Simulation summary

formula, space group, system, method, result
NbWO4, P-421m, -, DFT-PBEsol, C33 392.9 GPa; C44 110.6 GPa; Poisson's ratio (Hill) 0.307; polycrystalline longitudinal elastic wave velocity vl 7.187 km/s; transverse elastic wave velocity in the polycrystal 3.795 km/s; Debye temperature from elastic wave velocities 561.6 K
Sr2AuO2Br, "R-3m, rhombohedral", -, BLYP, C33 74.50 GPa; C44 12.42 GPa; Poisson's ratio (Hill) 0.327; polycrystalline longitudinal elastic wave velocity vl 3.484 km/s; transverse elastic wave velocity in the polycrystal 1.768 km/s; Debye temperature from elastic wave velocities 202.2 K
Pb3SrTa2O9, P63/m, -, DFT-PBEsol, C33 104.0 GPa; C44 13.45 GPa; highest phonon frequency at q = 0 for the cell used in the calculation 791.5 cm-1; Poisson's ratio (Hill) 0.394; polycrystalline longitudinal elastic wave velocity vl 3.724 km/s; transverse elastic wave velocity in the polycrystal 1.556 km/s
TiIrAl3, "P3m1, trigonal", -, hybrid DFT (HSE06), C33 267.5 GPa; C44 60.73 GPa; Poisson's ratio (Hill) 0.290; polycrystalline longitudinal elastic wave velocity vl 6.058 km/s; transverse elastic wave velocity in the polycrystal 3.292 km/s; Debye temperature from elastic wave velocities 427.4 K
Sn2Si3C4Ge, R3m, -, DFT-PBEsol, C33 329.4 GPa; C44 72.07 GPa; Poisson's ratio (Hill) 0.257; empirically estimated Vickers hardness 12.10 GPa; polycrystalline longitudinal elastic wave velocity vl 6.924 km/s; transverse elastic wave velocity in the polycrystal 3.960 km/s
CsCaAs, P4/nmm, -, DFT-PBEsol, C33 34.56 GPa; C44 6.86 GPa; Poisson's ratio (Hill) 0.277; polycrystalline longitudinal elastic wave velocity vl 3.118 km/s; transverse elastic wave velocity in the polycrystal 1.731 km/s; Debye temperature from elastic wave velocities 174.1 K
SrMg2AsP, "P-3m1, trigonal", (2+2) SL, DFT-PBEsol, C33 95.27 GPa; C44 45.07 GPa; Poisson's ratio (Hill) 0.204; polycrystalline longitudinal elastic wave velocity vl 5.627 km/s; transverse elastic wave velocity in the polycrystal 3.430 km/s; Debye temperature from elastic wave velocities 392.8 K
Ta3Mo2, "R-3m, rhombohedral", -, DFT-PBEsol, C33 317.6 GPa; C44 109.8 GPa; orientationally averaged unscreened plasma frequency 6.069 eV; c-axis Drude plasma frequency 5.673 eV; mean ρ0 × λ over crystal directions 8.585 10⁻¹⁶ Ω m²; ρλ figure of merit for basal-plane transport 7.841 10⁻¹⁶ Ω m²